According to HSE06, a neutral Nb-on-W antisite in NbW [P4/nmm] (32-atom cell) has a density of states within about 0.4 eV of the Fermi energy of 0.636 states/eV per atom. At the r2SCAN+D3(BJ) level, Sb_{Se} (site 4 of 8) in monoclinic WTiMo₂Se₈ [Cm] (1 in 16) shows a density of states within about 0.4 eV of the Fermi energy of 0.314 states/eV per atom. At the optB88-vdW level, Sn_{Ge} in orthorhombic CoNiGe₄ [Fmmm] (1 in 16) shows a density of states within about 0.4 eV of the Fermi energy of 0.408 states/eV per atom. According to GGA-PBEsol, Ag4Cu2Al7In [Cm] (middle pair) has a density of states within about 0.4 eV of the Fermi energy of 0.349 states/eV per atom and an energy change ΔE on forming the pair from isolated defects of 0.027 eV. According to GGA-PBEsol, W substituting for Ta in TaPd [P4/nmm] (1 in 16) has a density of states within about 0.4 eV of the Fermi energy of 0.655 states/eV per atom. At the HSE06 level, In substituting for Ga in Ir3Ga2Al [P4/mmm] (1 in 8) (remark: doubtful: the average over energy may be far from the value at the Fermi level itself, and can even change the other way) shows a density of states within about 0.4 eV of the Fermi energy of 0.195 states/eV per atom. At the GGA-PBEsol level, monoclinic Ag₉Cu [P2/m] shows a density of states within about 0.4 eV of the Fermi energy of 0.254 states/eV per atom. According to LDA, orthorhombic Ge₂Si₅C [Amm2] has a density of states within about 0.4 eV of the Fermi energy of 0.108 states/eV per atom. At the r²SCAN level, triclinic Au₂As₄OF₂₃ [P1] shows a density of states within about 0.4 eV of the Fermi energy of 0.096 states/eV per atom. According to r2SCAN-L, neutral Vac_{V} in tetragonal VWCr₂ [P4/mmm] (32-atom cell) has a density of states within about 0.4 eV of the Fermi energy of 0.848 states/eV per atom. At the SG4 level, cubic CaTl₃ [Pm3̄m] shows a density of states within about 0.4 eV of the Fermi energy of 0.538 states/eV per atom. At the LDA level, a neutral Zr vacancy (14-fold site) in Zr5Al2Sb [Fmmm] (32-atom cell) shows a density of states within about 0.4 eV of the Fermi energy of 1.061 states/eV per atom. According to r2SCAN+SOC, a neutral Hf vacancy in HfPd5Cu2 [C2/m] (32-atom cell) has a density of states within about 0.4 eV of the Fermi energy of 0.650 states/eV per atom. According to HSE06, I_{Te} in hexagonal ZrTe [P6̄m2] (1 in 18) has a density of states within about 0.4 eV of the Fermi energy of 0.266 states/eV per atom. According to GGA-PBEsol, a neutral Ag vacancy (site 3 of 4) in Ag7Al [P-1] (24-atom cell) has a density of states within about 0.4 eV of the Fermi energy of 0.284 states/eV per atom. At the OFR2 level, monoclinic Sc₂Ni₆Ge [C2/m] shows a density of states within about 0.4 eV of the Fermi energy of 0.714 states/eV per atom.